formula; symmetry; case; functional; remark; result
reaction Ru(chd)(CO)3* → Ru(chd)(CO)2* + CO* on Ru(10-15); -; chd: 1,3-cyclohexadiene; rev-vdW-DF2; "this method missed its lab check; it probably has a faster way to split"; "Ea from the adsorbed reactant 0.07 eV; saddle-point energy with respect to the gaseous reactant -4.00 eV"
cluster of 5 Ti atoms on Ti(0001); -; before reaction with the surface; r2SCAN+rVV10; "this method missed its lab check; the slab's magnetism may be an artefact; its magnetic state differs between methods"; energy of the heaped or upright form less the flat-lying form 1.30 eV
RhF3; R-3c; -; rev-vdW-DF2; not checked against measurements; harmonic formation enthalpy at 298 K relative to solid Rh and gaseous F2 at 1 bar -1.588 eV per atom
reaction NiCp(NO)(g) + Si2H6(g) → NiSi2(s) + 2 C2H2(g) + CO(g) + 2 H2(g) + NH3(g); -; -; rev-vdW-DF2; this method missed its lab check, putting depositions too far uphill; "E_elec(products) − E_elec(reactants) 1.02 eV; ΔrG at 200 °C, pi = 1 bar for every gas -1.74 eV; ΔrG at 300 °C, pi = 1 bar for every gas -2.29 eV; ΔrG at 400 °C, pi = 1 bar for every gas -2.84 eV"
amorphous In-Ga-Zn-O (In:Ga:Zn = 2:1:1); -; "Zn atom (neighbours O at 1.97, 2.01, 2.03 and 2.49 Å; H at 1.66 Å; nearest metal Zn at 3.04 Å; 1.66 Å from the defect) at an O vacancy holding two H (charge 0; as two H on metals; the missing O was bonded to 1 In, 1 Ga and 2 Zn; nearest metals In at 1.9 Å, Ga at 2.0 Å, Zn at 2.1 Å, Zn at 2.2 Å and Zn at 3.6 Å)"; HSE06 ΔSCF on r2SCAN geometries; "not checked against measurements; a learned potential made the glass"; core-electron binding energy shift ΔCEBE of Zn 2p from the Zn mean in the defect-free film 0.17 eV
Al0.75Sc0.25N (wurtzite), Zr content 6.25% of cation sites, compensating cation vacancies 2.08% of cation sites; -; (0001) layer biaxially strained by +3%, one Al32Sc12Zr3N48 quasirandom cell, no configurational averaging; r²SCAN; "not checked against measurements; linear only in small fields"; "static k value perpendicular to the c-axis at fixed strain 10.22; εzz (static, z ∥ c) at constant strain 18.18"
dissociation of gas-phase GaCl2Br⁺ into GaCl2⁺ and Br; -; -; ωB97M-V//ωB97X-D3(BJ); not checked against measurements; energy change on dissociation at 0 K 0.78 eV
ordinary Al–O bond in the vicinity of the interface of amorphous Al2O3 on amorphous In3GaZn2O8; -; 2.8 Å into the amorphous Al2O3 from interface 2, total charge 0, reaction: among the atoms of Al-O + HF, a step that breaks O-Al, Al-O, Al-O and O-H and forms Al-O, Al-O and O-H; r²SCAN; "one path at one site in one model; an end point may not be fully relaxed; not checked against measurements"; reaction energy, ΔE -0.40 eV
amorphous SiO_x network with stoichiometry x = 1.75 (represented by Si40O70); -; one H2O molecule; transition-state theory on PBE0-D3(BJ) on r2SCAN+rVV10 geometries; "not checked against measurements; the glass is a bond-switching model; may hold only below about 10^3 Pa; uncertain by an order of magnitude or more; a real film may be far more permeable"; log₁₀[P/(mol m⁻¹ s⁻¹ Pa⁻¹)] for the dilute gas at 25 °C, 5-cell median -23.2
NH2/H-terminated Si(100)-(2×1) (one of each per dimer, all NH2 on the same side of the dimer row); -; band of the symmetric N-H stretch of NH2 bonded to Si (2 modes per cell) at the reacting site after the step N-H* + HfCl4 → N-HfCl3* + HCl, 1.2 nm² per periodic cell; r2SCAN+rVV10; the product may have lower forms; "average length of the stretching bonds 1.013 Å; bond-parallel Cartesian force constant k∥ between the two bonded atoms 41.6 eV/Å²"
gaseous AlCl3⁺; -; doublet, cation of: aluminium trichloride; ωB97X-D3(BJ); -; "shortest center-to-ligand Al-Cl distance 2.004 Å; largest Al–Cl separation between centre and ligand 2.120 Å; smallest Cl–Al–Cl bond angle 80 degrees; largest chlorine–aluminum–chlorine bond angle 140 degrees"
gas-phase dissociation HfCl3(OPh) → HfCl2(OPh) + Cl; -; -; PBE0-D3(BJ)//ωB97X-D3(BJ); not checked against measurements; BDE at 0 K 5.23 eV